Calculated properties

MgZn2Te3 (Cc, no. 9)
functional: r2SCAN+rVV10
density: 4.99 g/cm³
energy above the convex hull of competing phases: 14 meV atom⁻¹
E_coh: 2.78 eV/atom

Tl2SnS3 (Cmcm, no. 63)
functional: DFT-r2SCAN
first-stage gravimetric sulfur release capacity: 2.6 %

CuV5O12 (C2)
functional: DFT-HSE06
calculated minimum direct band gap: 1.77 eV
density: 3.48 g/cm³
energy above the convex hull of competing phases: 32 meV atom⁻¹

LaBi2O4Br (P21/c)
functional: DFT-r2SCAN
shear modulus of elasticity: 28 GPa
Young's modulus: 72 GPa

AgCuCdSiS4 (Pc, no. 7)
functional: HSE06+D3
E_form: -0.60 eV/atom

Au3InBi2 (Cmcm), (310) surface
functional: DFT-r2SCAN
vacuum work function: 4.17 eV

MgPt2Ge (P63/mmc, no. 194)
functional: r2SCAN+rVV10
volume per atom: 16.4 Å³ per atom

P2Br4 (P-1), (011) surface
functional: r2SCAN+D4
surface formation energy: 0.10 J m-2

Co2MnAl (Fm-3m, no. 225)
functional: DFT-r2SCAN
density: 7.31 g/cm³
energy above the convex hull of competing phases: 8 meV atom⁻¹
E_coh: 4.42 eV/atom
DOS(EF): 0.41 per eV per atom

GdCoAl4 (Cmcm, no. 63), (021) facet
functional: DFT-r2SCAN
surface formation energy: 1.59 J m-2

CuAl2AsSe2 (I-4m2, no. 119)
functional: r2SCAN+rVV10
density: 4.45 g/cm³
energy above the convex hull of competing phases: 13 meV atom⁻¹
E_coh: 4.03 eV/atom

Ti2SnO6 (P-31m, no. 162)
functional: a photovoltaic cell's simulation (drift-diffusion, with HSE06's gap and AMSET on r2SCAN+U's bands)
η_cell under solar irradiation: 0 %